DFT results

| formula | system | theory | remark | lattice constant a [Å] | b-axis lattice constant [Å] | unit-cell edge c [Å] |
|---|---|---|---|---|---|---|
| polar orthorhombic ZrO2 (space group 29) with cation-site Lu at 6.25% and compensating O vacancies on 1.56% of the O sublattice | (111) film, +2% biaxial strain, one Zr30Lu2O63 SQS | r²SCAN | not checked against measurements | 5.331 | 5.123 | 5.152 |